Simulation summary

Compound  Symmetry  Case  Method  Formation enthalpy [eV atom⁻¹]  expt.
cubic Ca4SiP4  P-43n, no. 218  -  r²SCAN  -1.23  -
orthorhombic GdSn2  Cmcm, no. 63  -  r²SCAN  -0.61  -
monoclinic HgCd2Te3  Cc, no. 9  -  r²SCAN  -0.44  -
tetragonal Zr4ZnGa  I422, no. 97  -  r²SCAN  -0.35  -
gamma-lithium beryllium silicate  -  -  r2SCAN+rVV10  -2.86  -
Pd3S2  R32  -  r²SCAN  -0.28  -
triclinic Cu8In7SbSe8S8  P1, no. 1  spin-restricted  r2SCANh  -0.57  -
tetragonal ordered ZnTe0.2Se0.8  I-4, no. 82  -  r²SCAN  -0.78  -
triclinic Zr15SbO32  P1, no. 1  -  PBE0  -3.45  -
triclinic barium hexatitanate  P-1, no. 2  -  r²SCAN  -3.34  -
monoclinic Ti6C5  C2/m, no. 12  -  r²SCAN  -0.93  -
triclinic TiTaSbO6  P-1, no. 2  -  HSE06  -2.57  -
monoclinic CuPtTe4  P2/m, no. 10  -  r2SCAN+rVV10  -0.22  -
tetragonal Sr2Pt4Si2As  I-4m2, no. 119  -  r²SCAN  -0.97  -
rhombohedral Y2FeAl3  R-3m, no. 166  -  r²SCAN  -0.43  -
orthorhombic barium manganate  Pnma, no. 62  -  r2SCAN+rVV10  -2.26  formation enthalpy = -282 kcal/mol